Calculated properties

| Crystal | Space group | Case | Functional | Volume [Å^3/atom] |
|---|---|---|---|---|
| tetragonal SrPtGa$_{2}$Pb | #107 | at a pressure of 10 GPa | r2SCAN | 20.9 |
| Pd6SbTe2 | I4mm | at 7.5 GPa | PET-OMat-S (machine-learned potential) | 18.3 |